First-principles data

With r²SCAN with HSE06 band edges, we obtain for C(Si) in sinoite (disilicon dinitride oxide) (remark: an unsure finite-size correction; such peaks were too low in GaN) an emission peak if radiative (hole capture at charge -2) of 3.04 eV. Calculations on zirconium trialuminide(103) [I4/mmm] (outer planes as cut: Zr/Al/Al/Al at depths of 0.0/0.4/0.8/1.2 Å, axes: 4.0 × 4.0 × 17.3 Å) with RPBE//rev-vdW-DF2 (remark: not checked against measurements) yield a surface energy (at mid-range chemical potentials) of 1.71 J/m². With r²SCAN+rVV10, we obtain for the reaction BH3(g) → BH2* + H* (dissociative adsorption) at the two atoms of one dimer (bare Ge and bare Ge) on clean Ge0.875Sn0.125(001)-(2×1), coherently strained to the Ge lattice constant (−1.9%) (2.56 nm² cell) (remark: one random arrangement of the alloy) a B-Ge distance at the transition state (a bond that the reaction forms) of 2.02 Å, a H-Ge distance at the transition state (a bond that the reaction forms) of 1.58 Å, a B-H distance at the transition state (a bond that the reaction breaks) of 1.94 Å and a lower bound on the transition state's imaginary frequency of 352 cm-1. Calculations on a surface O atom (bonded to 2 Hf, and to Si of the adsorbate; level with the adsorbate-free surface's top heavy atom) beside the adsorbed product of the step SiMe3Cl → SiMe3* + Cl* on bare monoclinic HfO2(-111) (coverage 0.76 per nm²) with r²SCAN+rVV10 (remark: the product may have lower forms) yield a shortest bond length O-Hf of 2.13 Å, a longest bond length O-Hf of 2.17 Å and a bond length O-Si (to the adsorbate) of 1.67 Å. With a mean-field microkinetic model on rev-vdW-DF2 (worse than guessing on published processes), we obtain for thermal ALD of IrAl on Al/Ir-terminated IrAl(110) from Ir(acac)(CO)2, then Al(CH3CH(CH2)CH3)3 (doses: 10 Pa for 2 s then 100 Pa for 10 s, with 5 s purges, acac: acetylacetonate) (remark: this model missed its lab check; growth from the precursor alone may be false; the model has no sink for the precursor's carbon, so any that stays limits growth; no growth of IrAl, with solid C favoured; that may be false, as this functional puts deposition too far uphill; not yet steady) a net Al growth per cycle (100 °C) of 0.00 atoms/nm², a net Ir growth per cycle (100 °C) of 0.011 atoms/nm², a net Al growth per cycle (400 °C) of 0.00 atoms/nm² and a net Ir growth per cycle (400 °C) of 0.00 atoms/nm². Calculations on an O atom (bonded to 2 In and 2 Zn at 1.99 to 2.17 Å) in amorphous In-Ga-Zn-O (In:Ga:Zn = 5:1:3) (defect-free, quenched sample 1) with LAK on r²SCAN geometries (remark: such values missed their lab check; a learned potential made the glass) yield a quadrupole coupling C_Q of ¹⁷O of -3.85 MHz. With B3LYP-D4/C-PCM, we obtain for the transition state in the aqueous cleavage of the Si-N bond of Si(OH)2-NH in the ring Si(OH)2NH(SiH2NH)2 (a cluster model of silicon nitride) by water (3 further explicit waters, in pure water, direct path with no adduct; at this point: Si-O forms, Si-N breaks and 3 H transfers) a Si-N distance (bond to the leaving group) of 2.472 Å, a magnitude of the imaginary frequency of 195 cm-1, a Si-O distance (forming bond) of 1.884 Å and an angle between the forming bond and the bond to the leaving group of 171 degrees. Calculations on the N_O defect in a-In-Ga-Zn-O with a cation ratio of In:Ga:Zn = 2:1:2 (at an O site originally bonded to Ga at 1.90 Å, In at 2.04 Å, In at 2.11 Å) with HISS (remark: a learned potential made the glass; not checked against measurements, and a related check on crystals missed; one site in one model) yield a transition level below conduction band (+1/-1) of 1.38 eV and a transition level above valence band (+1/-1) of 1.76 eV. With r²SCAN+rVV10, we obtain for one NH3 molecule in Si40O40N18C10H14 model of amorphous SiOCN with 11 at.% hydrogen (at one cell's bottleneck, in a ring of 8 Si, 2 C, 1 N and 5 O atoms, centred 2.22 Å from the nearest atom of the undisturbed glass, closest contact H to N 1.91 Å) (remark: not checked against measurements; the glass is a bond-switching model) a barrier to permeation (highest point of the easiest path through the glass, relative to the free gas) of 0.39 eV, a barrier to diffusion (highest point of the easiest path through the glass, relative to the lowest site) of 1.28 eV and a zero-point correction to the barrier to permeation of 0.12 eV. Calculations on the gas-phase reaction [Mg(SMe)2]2 → 2 Mg(SMe)2 with r²SCAN-D4//PBE0-D3(BJ) (remark: not checked against measurements) yield a dissociation enthalpy at 298 K of 218.4 kJ/mol. With ωB97M-V//PBE0-D3(BJ), we obtain for gaseous Ti(NMe2)3 a ground-state spin multiplicity of 2. With r²SCAN+rVV10, we obtain for a gain peak (mostly the symmetric C-H stretch of CH3 bonded to Si) in the infrared difference spectrum (after less before, reacting groups only, field normal to the surface, 20 cm-1 line width) of the step N-H* + SiMe3(NMe2) → N-SiMe3* + HNMe2 on NH2/H-terminated AlN(10-10) (one NH2 on each surface Al, one H on each surface N) (0.9 nm² cell) (remark: not checked against measurements; the product may have lower forms) an infrared intensity gained (per cell, as that of one line of the same height) of 3.7 km/mol. Calculations on a C atom (in C9H24N3Zr; bonded to 3 H and C; one of 3 alike) of the adsorbed product of the step O-H* + Zr(NEtMe)4 → O-Zr(NEtMe)3* + HNEtMe on ZrO2(-111) (monoclinic, hydroxylated, bridging OH at 4.5 nm⁻²) (coverage 0.75 per nm²) with HSE06 ΔSCF on r²SCAN+rVV10 geometries (remark: its lab check passed, but had no case like this; the product may have lower forms) yield a core-level C 1s binding energy (from the vacuum level of the adsorbate-free surface, calibrated to one measured line) of 289.25 eV. Calculations on Ta on Cu's site at the top of the slip by 1/2[1-10] on (110) in copper [Fm-3m] with r²SCAN yield a Bader charge of Ta (on the site nearest the fault plane) of 1.22 e, a distance from Ta to its nearest atom (on the site nearest the fault plane) of 2.442 Å, a Bader charge of Ta (far from the fault) of 1.18 e, a distance from Ta to its nearest atom (far from the fault) of 2.581 Å and a relaxation volume (far from the fault) of 7.8 Å³. With PBEsol ΔSCF on r²SCAN+rVV10 geometries, we obtain for a Mo atom (in Cl3MoO; bonded to O and 3 Cl, and to 3 Mo of the surface) of the adsorbed product of the step MoOCl4 → MoOCl3* + Cl* on pristine molybdenum (110) substrate (coverage 0.89 per nm²) (remark: not checked against measurements; the product may have lower forms; less sure for a transition metal in a compound) a core-level Mo 3d5/2 binding-energy shift (relative to Mo bonded to O and 4 Cl in gaseous MoOCl4, after adding the adsorbate-free surface's work function) of -6.28 eV. With rev-vdW-DF2, we obtain for the loss of one H atom from adsorbed CH2CHCH to the N/Ti-terminated TiN(100) surface, leaving CHCHCH* and H* (remark: this method missed its lab check) an activation barrier from the adsorbed reactant of 1.29 eV.